First-principles data

At the DD-PBE0 on HSE06 geometries level, Li incorporated on the Ga sublattice (Li_{Ga}) in β-Ga2O3 [C2/m, No. 12] (charge -1, spin 1/2, on the Ga site with 4 O at a mean 1.84 Å, about Cs symmetry, nucleus: Ga with 6 O at 1.93 to 2.12 Å, 4.7 Å from the atom with the most spin, mean of 2 alike) (remark: the isotropic part lacks core polarization) shows a Fermi contact term for ⁶⁹Ga of -2.87 MHz and a Ga-69 dipolar hyperfine constant A_dip (A∥ = A_iso + 2A_dip) of 0.32 MHz. At the DD-PBE0 on HSE06 geometries level, S on N's site next to a vacancy of Ga in wurtzite GaN [P63mc] (charge -1, spin 1/2, about C1 symmetry, nucleus: Ga with 4 N at 1.94 to 1.95 Å, 4.73 Å from the atom with the most spin) (remark: the isotropic part lacks core polarization) shows a Fermi contact term for ⁶⁹Ga of 5.68 MHz and a Ga-69 dipolar hyperfine constant A_dip (A∥ = A_iso + 2A_dip) of 2.11 MHz.